DFT results

When CdSe [Fm-3m] is calculated with DFT (LDA) (remark: doubtful: it includes the strain energy of another functional's geometry), the energy difference ΔE with respect to the wurtzite phase is 86.99 meV per atom.
We ran PBE+D3(BJ) on CdS [P6_3/mmc] and found that its energy difference ΔE with respect to the wurtzite phase is 104.1 meV per atom.
When ZnTe [R3m] is calculated with DFT (LDA), the energy difference ΔE with respect to the wurtzite phase is -5.28 meV per atom.